Calculated properties

optPBE-vdW gives PtAu5 in C2/m a mean atomic volume of 17.8 Å^3/atom.
DFT (r2SCAN) gives the Zr-Nb-Fe compound Zr2NbFe2 in Immm a mean atomic volume of 16.9 Å^3/atom.
DFT (r2SCAN) gives the Ca-Mg-Ni-Al compound Ca2MgNi4Al3 in P-4m2 a mean atomic volume of 17.2 Å^3/atom.
hybrid DFT (HSE06) predicts that LiRhSi2O6 in R3 has a mean atomic volume of 8.4 Å^3/atom.